Computed values

Within HSE06 on r²SCAN geometries, an O atom (bonded to 1 In, 1 Ga and 1 Zn; 2.90 Å from the defect) at an O vacancy holding two H (charge +2; as one H on metal and a hydroxyl; the missing O was bonded to 2 In and 2 Zn; nearest metals In at 2.0 Å, In at 2.2 Å, Zn at 2.2 Å, Zn at 2.3 Å and Ga at 3.4 Å) in amorphous InGaZnO4 of low density (5.24 g/cm³) (remark: such values missed their lab check; a learned potential made the glass) is found to have a ¹⁷O QCC (C_Q) of 5.77 MHz.